DFT (PBEsol) predicts that the (11-20) face of wurtzite gallium(III) arsenide (12.0 Å film) has a nearest-neighbor distance averaged over all atoms of 2.443 angstrom, an extent of the slab's atomic coordinates along the surface normal of 10.45 angstrom and a separation of the closest pair of atoms of 2.416 angstrom.
DFT (PBE) predicts that the (11-20) surface of Sr2Cl2BrI (R3m) (7.2 Å film) has a nearest-neighbor distance averaged over all atoms of 2.946 angstrom, an extent of the slab's atomic coordinates along the surface normal of 5.242 angstrom and a separation of the closest pair of atoms of 2.771 angstrom.
DFT (PBEsol) predicts that the (10-10) face of HfZr2N3 (P-3m1) (8.3 Å film) has a nearest-neighbor distance averaged over all atoms of 2.140 angstrom, an extent of the slab's atomic coordinates along the surface normal of 7.036 angstrom and a separation of the closest pair of atoms of 2.020 angstrom.
DFT (PBEsol) predicts that the (010) face of ordered Cs0.5Rb0.5CuO2 (Amm2) (7.6 Å film) has a nearest-neighbor distance averaged over all atoms of 2.055 angstrom, an extent of the slab's atomic coordinates along the surface normal of 5.178 angstrom and a separation of the closest pair of atoms of 1.823 angstrom.
DFT (PBE) predicts that the (100) face of VTiO4 (Cmmm) (9.8 Å film) has a nearest-neighbor distance averaged over all atoms of 1.869 angstrom, an extent of the slab's atomic coordinates along the surface normal of 8.984 angstrom and a separation of the closest pair of atoms of 1.783 angstrom.
DFT (PBE) predicts that the (010) face of lautite (CuAsS) (7.7 Å film) has a nearest-neighbor distance averaged over all atoms of 2.259 angstrom, an extent of the slab's atomic coordinates along the surface normal of 6.036 angstrom and a separation of the closest pair of atoms of 2.227 angstrom.
DFT (PBE) predicts that the (010) surface of TaNb3Ru4 (Cmmm) (6.0 Å film) has a nearest-neighbor distance averaged over all atoms of 2.620 angstrom, an extent of the slab's atomic coordinates along the surface normal of 5.166 angstrom and a separation of the closest pair of atoms of 2.583 angstrom.
DFT (PBE) predicts that the (11-20) face of delafossite PtCoO2 (4.3 Å film) has a nearest-neighbor distance averaged over all atoms of 1.888 angstrom, an extent of the slab's atomic coordinates along the surface normal of 2.823 angstrom and a separation of the closest pair of atoms of 1.850 angstrom.
DFT (PBEsol) predicts that a (110) slab of CoAl (cobalt monoaluminide) (about 8 Å thick, with Ge for the outermost Al) has a nearest-neighbor distance averaged over all atoms of 2.432 angstrom, a distance between the outermost atomic planes of 6.222 angstrom and a distance from a substituted site to the nearest host atom in the film of 2.458 angstrom.
DFT (PBEsol) gives the (100) face of Zr2N (P42/mnm) (5.4 Å film) a nearest-neighbor distance averaged over all atoms of 2.186 angstrom, an extent of the slab's atomic coordinates along the surface normal of 4.110 angstrom and a separation of the closest pair of atoms of 2.125 angstrom.
DFT (PBEsol) predicts that the (100) face of ordered Sr0.5Ca0.5TiO3 (I-42m) (10.8 Å film) has a nearest-neighbor distance averaged over all atoms of 1.977 angstrom, an extent of the slab's atomic coordinates along the surface normal of 10.05 angstrom and a separation of the closest pair of atoms of 1.764 angstrom.
DFT (PBEsol) predicts that the (11-20) surface of Ga5P4As (R3m) (3.9 Å film) has a nearest-neighbor distance averaged over all atoms of 2.299 angstrom, an extent of the slab's atomic coordinates along the surface normal of 2.645 angstrom and a separation of the closest pair of atoms of 2.283 angstrom.
DFT (PBE) predicts that a freestanding sheet of ordered WTe0.25S1.75 has a nearest-neighbor distance averaged over all atoms of 2.452 angstrom, a distance between the outermost atomic planes of 3.521 angstrom, a lattice parameter a of 6.438 angstrom, a lattice constant b of 11.67 angstrom, an average distance from Te to its 3 nearest neighbors of 2.804 angstrom and an average distance from S to its 3 nearest neighbors of 2.453 angstrom.
PBE+D3(BJ) predicts that a freestanding sheet of ordered W0.5Mo0.5S1.5Se0.5 (Cm) (1 layer) has a nearest-neighbor distance averaged over all atoms of 2.423 angstrom, a distance between the outermost atomic planes of 3.299 angstrom, a lattice parameter a of 3.189 angstrom and a lattice constant b of 5.515 angstrom.
DFT (PBEsol) predicts that the (10-10) surface of Ca3Ag3P2As (P-62m) (18.1 Å film) has a nearest-neighbor distance averaged over all atoms of 2.702 angstrom, an extent of the slab's atomic coordinates along the surface normal of 17.05 angstrom and a separation of the closest pair of atoms of 2.510 angstrom.
DFT (PBEsol) predicts that the (100) surface of B11 TiAg (P4/nmm) (7.2 Å film) has a nearest-neighbor distance averaged over all atoms of 2.736 angstrom, an extent of the slab's atomic coordinates along the surface normal of 5.755 angstrom and a separation of the closest pair of atoms of 2.606 angstrom.